Within PET-OMat-S (machine-learned potential), MgGeP2 (magnesium germanium phosphide) (space group P-4m2) (uniaxial strain ∥ [100]: -0.5%) is found to have a lowest optical phonon at the zone centre (negative if imaginary) of 102.4 cm⁻¹.

Within EAM (force field), NiTa2 (space group P4/nmm) is found to have a lowest optical phonon at the zone centre (negative if imaginary) of 66.18 cm⁻¹.